Computed values

At the r²SCAN level, AuRhRu₂La₆ (R3) shows a formation energy of -0.46 eV/atom.

According to r2SCAN+rVV10, rock-salt caesium bromide (Fm-3m) has an electron density of states mass of 0.38 m_e, an effective density of conduction states at 300 K of 5.9e+18 per cm³, a distance to the next conduction band of 1.90 eV, a hole mass of 2.6 m_e, a hole density of states mass of 18 m_e and an effective density of valence states at 300 K of 1.9e+21 per cm³.

At the r2SCAN+rVV10 level, Rb₂As₃ (Fmmm) shows a volume of 34.5 Å³/atom.

At the r²SCAN level, Ga₂In₃Zn₉ (Immm) shows an interband ε2 (3 eV) of 6.1 and an interband ε2 (5 eV) of 1.2.